Simulation summary

SiH3(NMe2) adsorbed on dried amorphous SiO2, with strained, exposed Si and 1.4 free OH per nm², coverage 0.69 per nm², intact; ωB97M-V//r²SCAN+rVV10 (remark: the same calculation in r2SCAN+rVV10 missed its lab check; one small patch, and a learned potential made the glass; the surface is metastable, as it has a lower form; at best metastable, as a reacted form is lower in r2SCAN+rVV10); adsorption energy (negative if bound) -1.83 eV